Computed values

wurtzite GaN, Fe substitutional on Ga adjacent to a N interstitial, charge +1, spin 5/2, about C1 symmetry, nucleus: Ga with 4 N at 1.90 to 2.01 Å, 3.47 Å from the atom with the most spin / r2SCAN on HSE06 geometries (remark: a state with opposed spins is lower; not HSE06's ground state; the isotropic part lacks core polarization; in a test radical the isotropic part was over 25% off the all-electron value) / A_iso(⁶⁹Ga): 26.6 MHz / dipolar hyperfine coupling T(⁶⁹Ga) (A∥ = A_iso + 2T): 4.76 MHz